Simulation summary

Formula  Symmetry  System  Theory  Quadrupole coupling eQVzz/h of ⁶⁹Ga [MHz]  Field-gradient asymmetry η  Net spin on the atom (in its Voronoi cell) [electrons]  Net p spin on the atom (in its PAW sphere) [electrons]
wurtzite GaN  P63mc  Au on Ga's site, charge -1, spin 1/2, about C3v symmetry, nucleus: Ga with 4 N at 1.88 to 1.96 Å, 3.21 Å from the atom with the most spin, mean of 6 alike  hybrid DFT (HSE06)  -17.3  0.13  -0.001  -0.001